Simulation summary

When tetragonal Ti4O5 in I4/m (-1% equibiaxial strain in (100)) is calculated with MS-B86bl, the density of states within about 0.2 eV of the Fermi energy is 0.437 states/eV per atom, the E_strained − E_unstrained is -2.937 meV atom⁻¹ and the average in-plane stress (tensile positive) is -0.246 GPa. When tetragonal NiMo7 in P4/mmm is calculated with DFT (PBEsol), the density of states within about 0.2 eV of the Fermi energy is 0.860 states/eV per atom.